the gas-phase dissociative electron attachment e⁻ + MgCp(SiMe3) → Mg(SiMe3)⁻ + Cp; B2GP-PLYP-D3(BJ)//ωB97X-D3(BJ) (remark: not checked against measurements); thermochemical threshold Eth(0 K): 2.79 eV
gas-phase abstraction Rh(EtCp)(cod) + H → Rh(cyclo[C(CH2CH2)CHCHCHCH])(cod) + H2, cod: 1,5-cyclooctadiene; PW6B95-D3(BJ)//ωB97X-D3(BJ) (remark: the same calculation in ωB97M-V missed its lab check on transition metals' reaction enthalpies); heat of reaction ΔH at 298 K: -9.9 kJ mol⁻¹
wurtzite aluminum nitride, Au_{Al}, charge +1, spin 3/2, about C3v symmetry, nucleus: Al with 4 N at 1.88 to 1.89 Å, 3.14 Å from the atom with the most spin, mean of 3 alike; DFT-HSE06 (remark: the isotropic part lacks core polarization); ²⁷Al Fermi contact coupling A_iso: -3.05 MHz; ²⁷Al anisotropic hyperfine constant b (A∥ = a + 2b): 0.43 MHz
amorphous oxide of In and Ga in the atomic ratio 1:2, H that isn't a hydroxyl's at an O vacancy holding one H (charge 0; with one electron trapped on metals); LAK on r²SCAN geometries (remark: not checked against measurements; a learned potential made the glass; such forms are almost never the stable ones; some sites may ionize in a larger cell; some sites have a separate and much higher structure than the next lower charge's); average isotropic ¹H hyperfine coupling constant over 22 sites: 46 MHz; minimum isotropic ¹H HFCC across 22 sites: -7.0 MHz; isotropic part of the ¹H hyperfine tensor (highest value among 22 sites): 164 MHz; 1σ(A_iso) for ¹H over 22 sites: 52 MHz; ¹H isotropic hyperfine interaction, mean for the 7 sites bonded to 2 Ga: 16 MHz; ¹H isotropic hyperfine interaction, mean for the 3 sites bonded to 2 In: 77 MHz